Simulation summary

Formula  Symmetry  Case  Method  Remark  ¹H isotropic hyperfine coupling constant [MHz]  ¹H dipolar hyperfine coupling T (A∥ = a_iso + 2T) [MHz]  Site spin magnetisation (Voronoi-cell integration) [electrons]
alpha-quartz GeO2  P3121  interstitial H next to interstitial H, charge +1, spin 1/2, about C1 symmetry, nucleus: H with 1 O at 0.98 Å, part of the defect, 2.47 Å from the atom with the most spin  r2SCAN on HSE06 geometries  this charge is never the stable one  -2.07  3.07  0.003
C-type Y2O3  -  interstitial H atom adjacent to an interstitial H atom (H_i–H_i), charge +1, spin 1/2, about C1 symmetry, nucleus: H with 1 O at 0.99 Å and 3 Y at 2.33 to 2.68 Å, part of the defect, 4.67 Å from the atom with the most spin  HSE  this charge is never the stable one  -0.07  0.71  0.000
θ-Al2O3  C2/m  substitutional F on the O site adjacent to an interstitial H atom (F_O–H_i), charge +1, spin 1/2, on the O site with 3 Al at a mean 1.83 Å, about C1 symmetry, nucleus: H with 1 O at 1.44 Å, part of the defect and with the most spin  r2SCAN on HSE06 geometries  this charge is never the stable one  820  11.9  0.502
cubic BN  F-43m  substitutional C on the B site adjacent to an interstitial H atom (C_B–H_i), charge +1, spin 1/2, about C3v symmetry, nucleus: H with 1 N at 1.04 Å and 1 C at 1.27 Å, part of the defect, 1.27 Å from the atom with the most spin  r2SCAN on HSE06 geometries  -  -72.2  73.6  0.107